First-principles data

We ran r²SCAN on the neutral point defect V_Si (site 3 of 4) in GeSi2 (space group C2/m) (72-atom cell) and found that its mean outward displacement of first-shell atoms from the defect site is -0.555 Å and its maximum atomic displacement in the host lattice is 2.219 Å.
We ran PBEsol on the point defect Sb_Si (site 1 of 5) in SnSi5Ge5C (space group Pm) (1 in 10) and found that its cell length a is 6.681 Å, its lattice parameter b is 3.946 Å, its lattice parameter c is 9.502 Å, its average distance from the impurity site to the 4 nearest atoms is 2.620 Å and its change in cell volume per atom is 3.356 %.
When the (101) facet of Co2B (dicobalt boride) (space group I4/mcm) (6.4 Å film) is calculated with PBEsol, the workfunction is 4.82 eV.
We ran HSE06@PBE on the (001) facet of rutile zinc difluoride (4.8 Å film) and found that its valence band maximum below the vacuum level is 9.88 eV.